Computed values

monoclinic (P21/c) ZrO2 with Ba on 6.25% of the cation sites and Ta on 12.5% of the cation sites, stress-free, one quasi-random Zr26Ta4Ba2O64 cell by DFT (LDA) (remark: not checked against measurements) -> computed bandgap energy (counting any defect levels) 3.14 eV
wurtzite AlN with In on 16.7% of the cation sites and La on 16.7% of the cation sites, stress-free, one quasi-random Al32In8La8N48 cell, lowest unconstrained path found for polarization reversal in 48 formula units by HSE06 on r2SCAN+rVV10 geometries -> computed bandgap energy (at the transition state) 2.73 eV